According to r²SCAN, Y2ScAl3 [P4/mmm] has a B_0 of 70 GPa.
According to r2SCAN+rVV10 shifted to the HSE06 gap, SnO [No. 29] has a computed absorption edge offset above E_g of 0.51 eV, an E_onset (direct absorption, α = 10/μm) of 3.42 eV, a direct absorption coefficient at 589 nm of 0.00 per μm and an ideal solar cell efficiency η (thickness L = 0.5 μm, direct absorption) of 5.7 %.